Simulation summary

An O atom (of a hydroxyl; neighbours Zn at 1.90 Å (which has 4 O), In at 2.15 Å (5 O); H at 0.989 Å; 0.99 Å from the defect) at interstitial H (charge -1; as a hydroxyl; nearest metals Zn at 2.6 Å, In at 2.8 Å, In at 2.8 Å, Zn at 2.9 Å and Zn at 3.1 Å) in a-InGaZnO4 at a low density of 4.75 g/cm³ was studied in r²SCAN (remark: not checked against measurements; a learned potential made the glass; it may ionize in a larger cell; metals trap two of the electrons, and in HSE06 such forms are almost never as stable as charge +1; without the cell's charged background, about 0.2 eV higher per unit of positive charge; with the core hole its sign may differ), where its O 1s BE shift (initial state only) vs. mean O BE of the defect-free film equals -0.40 eV and its initial-state contribution to the O 1s binding energy shift, referenced to the same atom with no defect present equals 0.36 eV.